[PBEsol] Hf2TiSiO8 (I-4m2, no. 119), sheared by +1.2% between the [110] and [001] axes: average nearest-neighbor distance ⟨d_NN⟩ = 1.779 angstrom, minimum distance from Hf to its nearest neighbors = 2.063 angstrom, longest Hf bond length in the first coordination shell = 2.336 angstrom
[LDA] TiGeSi (Fdd2, no. 43), sheared by +3.6% between the [100] and [001] axes: average nearest-neighbor distance ⟨d_NN⟩ = 2.543 angstrom, minimum distance from Ge to its nearest neighbors = 2.542 angstrom, longest Ge bond length in the first coordination shell = 2.830 angstrom
[PBE] CuPt-ordered Ga0.5Al0.5As, under biaxial strain of +3.6% in the (0001) plane, other dimensions fixed: average nearest-neighbor distance ⟨d_NN⟩ = 2.514 angstrom, minimum distance from Ga to its nearest neighbors = 2.521 angstrom, longest Ga bond length in the first coordination shell = 2.562 angstrom
[PBEsol] Zr3V3C4 (P3m1), on the lattice of Zr3Ti3C4: average nearest-neighbor distance ⟨d_NN⟩ = 2.145 angstrom, mean first-shell distance ⟨R⟩ for the V site = 2.113 angstrom
[PBEsol] MoCo2Si (Fm-3m, no. 225), using the CrCo2Si cell parameters: average nearest-neighbor distance ⟨d_NN⟩ = 2.416 angstrom, average nearest-neighbor distance at the 8-coordinate Mo site = 2.416 angstrom
[PBEsol] LaBiAl2O6 (P4/mmm, no. 123), using the LaBiFe2O6 cell parameters: average nearest-neighbor distance ⟨d_NN⟩ = 2.059 angstrom, average nearest-neighbor distance at the 6-coordinate Al site = 1.903 angstrom
[PBEsol] AuZn3 (Pm-3m, no. 221), using the AuCu3 cell parameters: average nearest-neighbor distance ⟨d_NN⟩ = 2.626 angstrom, average nearest-neighbor distance at the 12-coordinate Zn site = 2.626 angstrom
[PBEsol] Pb3ZrHfSnO9 (Pm, no. 6), +1% axial strain along [100] at fixed cross-section: average nearest-neighbor distance ⟨d_NN⟩ = 2.102 angstrom, minimum distance from Hf to its nearest neighbors = 1.990 angstrom, longest Hf bond length in the first coordination shell = 2.205 angstrom
[PBE] cubic perovskite PbCrO3 (Pm-3m, no. 221), using the PbTiO3 cell parameters: average nearest-neighbor distance ⟨d_NN⟩ = 2.149 angstrom, average nearest-neighbor distance at the 6-coordinate Cr site = 1.984 angstrom
[PBEsol] SiTeO4 (Cmmm, no. 65), using the GeTeO4 cell parameters: average nearest-neighbor distance ⟨d_NN⟩ = 1.919 angstrom, average nearest-neighbor distance at the 6-coordinate Si site = 1.894 angstrom
[PBE] L12 Pt3Mn (Pm-3m), on the lattice of Pt3Zn: average nearest-neighbor distance ⟨d_NN⟩ = 2.778 angstrom, average nearest-neighbor distance at the 12-coordinate Mn site = 2.778 angstrom
[PBE] Ti4CoAl7 (Imm2, no. 44), under biaxial strain of -4.5% in the (001) plane, other dimensions fixed: average nearest-neighbor distance ⟨d_NN⟩ = 2.637 angstrom, minimum distance from Ti to its nearest neighbors = 2.633 angstrom, longest Ti bond length in the first coordination shell = 2.956 angstrom
[PBE] CaSc2Si2O8 (P-3c1, no. 165), using the CaGa2Si2O8 cell parameters: average nearest-neighbor distance ⟨d_NN⟩ = 1.723 angstrom, average nearest-neighbor distance at the 4-coordinate Sc site = 1.970 angstrom
[PBEsol] alpha-quartz silicon(IV) oxide, under biaxial strain of +3.6% in the (0001) plane, other dimensions fixed: average nearest-neighbor distance ⟨d_NN⟩ = 1.622 angstrom, minimum distance from O to its nearest neighbors = 1.622 angstrom, longest O bond length in the first coordination shell = 1.624 angstrom
[PBE+D3(BJ)] VSnS4 (P2/m, no. 10), under biaxial strain of +1.5% in the (100) plane, other dimensions fixed (remark: not the ground state): average nearest-neighbor distance ⟨d_NN⟩ = 2.421 angstrom, minimum distance from V to its nearest neighbors = 2.380 angstrom, longest V bond length in the first coordination shell = 2.406 angstrom
[PBEsol] Pt10HgPbSi2 (Pmmm, no. 47), under biaxial strain of -1.5% in the (100) plane, other dimensions fixed: average nearest-neighbor distance ⟨d_NN⟩ = 2.519 angstrom, minimum distance from Pt to its nearest neighbors = 2.404 angstrom, longest Pt bond length in the first coordination shell = 2.896 angstrom
[PBEsol] ordered RbTa0.5Nb0.5O3 (Pm, no. 6), using the K2TaNbO6 cell parameters: average nearest-neighbor distance ⟨d_NN⟩ = 2.113 angstrom, average nearest-neighbor distance at the 12-coordinate Rb site = 2.824 angstrom
[PBE] Ni6GaSn (P-6m2), +3.6% biaxial strain in the (0001) plane, other dimensions held: average nearest-neighbor distance ⟨d_NN⟩ = 2.578 angstrom, minimum distance from Ni to its nearest neighbors = 2.544 angstrom, longest Ni bond length in the first coordination shell = 2.857 angstrom
[LDA] CoNi3Si8 (P4/mmm, no. 123), sheared by +3.38% between the [110] and [001] axes: average nearest-neighbor distance ⟨d_NN⟩ = 2.281 angstrom, minimum distance from Si to its nearest neighbors = 2.278 angstrom, longest Si bond length in the first coordination shell = 2.715 angstrom
[PBE] iron trigallide (FeGa3) (P4_2/mnm, no. 136), under biaxial strain of +3% in the (001) plane, other dimensions fixed: average nearest-neighbor distance ⟨d_NN⟩ = 2.437 angstrom, minimum distance from Ga to its nearest neighbors = 2.434 angstrom, longest Ga bond length in the first coordination shell = 2.541 angstrom
[PBE+D3(BJ)] SnPtS4 (C2/m), +3% biaxial strain in the (001) plane, other dimensions held: average nearest-neighbor distance ⟨d_NN⟩ = 2.440 angstrom, minimum distance from S to its nearest neighbors = 2.400 angstrom, longest S bond length in the first coordination shell = 2.598 angstrom
[PBE+D3(BJ)] vanadium(IV) selenide (VSe2) (P-3m1, no. 164), using the VS2 cell parameters: average nearest-neighbor distance ⟨d_NN⟩ = 2.414 angstrom, average nearest-neighbor distance at the 3-coordinate Se site = 2.414 angstrom
[PBEsol] ordered In0.75Ga0.25P0.75Sb0.25 (Pmm2, no. 25), sheared by +1.12% between the [001] and [100] axes: average nearest-neighbor distance ⟨d_NN⟩ = 2.501 angstrom, minimum distance from Sb to its nearest neighbors = 2.742 angstrom, longest Sb bond length in the first coordination shell = 2.760 angstrom
[r2SCAN] RuPdGe2 (Pmn2_1, no. 31), under biaxial strain of +1.5% in the (100) plane, other dimensions fixed: average nearest-neighbor distance ⟨d_NN⟩ = 2.497 angstrom, minimum distance from Pd to its nearest neighbors = 2.474 angstrom, longest Pd bond length in the first coordination shell = 2.630 angstrom
[PBE+D3(BJ)] Al2S3 (P-3m1), on the lattice of Al2Se3: average nearest-neighbor distance ⟨d_NN⟩ = 2.424 angstrom, mean first-shell distance ⟨R⟩ for the S site = 2.524 angstrom
[PBE] Ba6SnPbO2 (Fm-3m, no. 225) (remark: doubtful): average nearest-neighbor distance ⟨d_NN⟩ = 2.999 angstrom, unit-cell edge length a = 11.08 angstrom
[PBEsol] CuZn2InS4 (I-42m, no. 121), using the CuZn2GaS4 cell parameters: average nearest-neighbor distance ⟨d_NN⟩ = 2.272 angstrom, average nearest-neighbor distance at the 4-coordinate In site = 2.431 angstrom
[PBEsol] ordered Sn0.25Ge0.75 (Cm, no. 8), sheared by +3% between the [001] and [100] axes: average nearest-neighbor distance ⟨d_NN⟩ = 2.501 angstrom, minimum distance from Ge to its nearest neighbors = 2.454 angstrom, longest Ge bond length in the first coordination shell = 2.649 angstrom
[PBE] Fe5Pd (P-3m1, no. 164), using the Fe5Ni cell parameters: average nearest-neighbor distance ⟨d_NN⟩ = 2.504 angstrom, average nearest-neighbor distance at the 12-coordinate Pd site = 2.604 angstrom
[PBE] InSb3Se2Te4, ultrathin sheet: average nearest-neighbor distance ⟨d_NN⟩ = 2.917 angstrom, out-of-plane distance between the outermost atoms = 7.014 angstrom, unit-cell edge length a = 4.220 angstrom, length of lattice vector b = 7.350 angstrom, average nearest-neighbor distance at the 6-coordinate In site = 2.945 angstrom
[PBEsol] RuWO5 (I4mm, no. 107), sheared by +2.25% between the [100] and [001] axes: average nearest-neighbor distance ⟨d_NN⟩ = 1.846 angstrom, minimum distance from W to its nearest neighbors = 1.794 angstrom, longest W bond length in the first coordination shell = 1.870 angstrom
[r2SCAN] SrSbP (P4/nmm, no. 129), under biaxial strain of +2.4% in the (001) plane, other dimensions fixed: average nearest-neighbor distance ⟨d_NN⟩ = 2.654 angstrom, minimum distance from Sr to its nearest neighbors = 3.040 angstrom, longest Sr bond length in the first coordination shell = 3.322 angstrom